DFT results

Nb2WSi6 (C222, #21)
functional: DFT-PBEsol
near-Fermi-level density of states (DOS, window half-width ≈ 0.4 eV): 0.312 states/eV per atom
Voigt–Reuss–Hill shear modulus: 155.8 GPa
Hill Young's modulus EH: 371.7 GPa
νH: 0.193

Hf2SnSSe5 (Cm, #8), Sb_Se center (site 3 of 3), substituted fraction x = 1/30
functional: optB88-vdW
remark: doubtful: it includes the strain energy of another functional's geometry
energy of substitution: 1.34 eV

KH3Cu2S2O10 (C2/m), neutral Cu interstitial, 36-atom cell
functional: DFT-r2SCAN
max. displacement of host atoms: 1.251 angstrom

LaYCu2O4 (P-3m1), (11-20) surface, 9.2 Å film
functional: DFT-HSE06
calculated VBM–CBM gap: 3.39 eV

HfSnS2Te2 (P3m1), neutral Sn vacancy (next to 6 S), 36-atom cell
functional: HSE06+D3(BJ)
near-Fermi-level density of states (DOS, window half-width ≈ 0.4 eV): 0.474 states/eV per atom

(110)-oriented Rh2NiAl surface (Fm-3m, #225), 6.2 Å thick film
functional: DFT-PBEsol
surface energy γ: 2.22 J/m²

(110)-oriented FeIr2Rh surface (Pmm2, #25), 4.3 Å thick film
functional: LDA+SOC
remark: not the ground state
vacuum work function: 5.54 eV

Nb2CuC MAX phase
functional: DFT-PBEsol
formation energy from the elements: -0.25 eV/atom

Pb3Se2Te (P-3m1, #164)
functional: DFT-r2SCAN
atomic volume: 31.2 Å³ per atom

pyrite-type MgO2, Li_Mg center, substituted fraction x = 1/16
functional: rev-vdW-DF2
net spin magnetisation per cell: 0.964 Bohr magnetons
largest on-site spin moment: 0.067 Bohr magnetons

(100)-oriented ScPtCu surface (I4mm, #107), 8.4 Å thick film
functional: WC
vacuum work function: 3.32 eV

(110)-oriented Fr3IrF6 surface (Fm-3m, #225), 10.2 Å thick film
functional: HSE12s
calculated VBM–CBM gap: 3.24 eV

Rb2AsH (Cmcm)
functional: DFT-HSE06
calculated largest energy gap near the Fermi level: 1.626 eV
calculated E_gap (HOMO-LUMO): 1.626 eV

BeCdSe2 (Pmn2_1, #31)
functional: DFT-r2SCAN
formation energy from the elements: -0.79 eV/atom

RuGaF6 (R-3, #148), neutral V_F center, 32-atom simulation cell
functional: DFT-HSE06
remark: doubtful
calculated largest energy gap near the Fermi level: 1.373 eV

TaV5W6, (001)-cut slab, ~13 Å thick ({110} of the parent cubic lattice), outermost V replaced by Ti
functional: HISS
near-Fermi-level density of states (DOS, window half-width ≈ 0.2 eV): 0.756 states/eV per atom

Cs2YbBr3Cl (Immm, #71)
functional: LAK
atomic volume: 38.8 Å³ per atom

K2LiSb (Cmcm, #63), neutral V_K center, 32-atom simulation cell
functional: DFT-r2SCAN
mean radial displacement of the defect's first coordination shell (positive outward): -0.093 angstrom
max. displacement of host atoms: 0.581 angstrom

(110)-oriented Fe3Al2B2 surface (Cmmm, #65), 14.2 Å thick film
functional: DFT-r2SCAN
calculated VBM–CBM gap: 0.00 eV

Mg2Cd3HgS6 (Cm, #8), neutral Hg_Mg center (site 2 of 2), 36-atom simulation cell
functional: DFT-HSE06
mean radial displacement of the defect's first coordination shell (positive outward): 0.091 angstrom
max. displacement of host atoms: 0.109 angstrom

(110)-oriented Pd7SnP2 surface (Fmmm, #69), 5.9 Å thick film
functional: BEEF-vdW
remark: doubtful: it includes the strain energy of another functional's geometry
surface energy γ: 1.07 J/m²

Ba2HfNbO6 (Fm-3m)
functional: DFT-HSE06
near-Fermi-level density of states (DOS, window half-width ≈ 0.4 eV): 0.197 states/eV per atom

Rb2PdF2Cl2 (Pmm2, #25), Cs_Rb center (site 2 of 2), substituted fraction x = 1/8
functional: DFT-HSE06
remark: doubtful
calculated largest energy gap near the Fermi level: 3.538 eV

(11-20)-oriented CoCu5Sn6 surface (R-3, #148), 3.5 Å thick film
functional: DFT-HSE06
remark: doubtful: it includes the strain energy of another functional's geometry
surface energy γ: 0.78 J/m²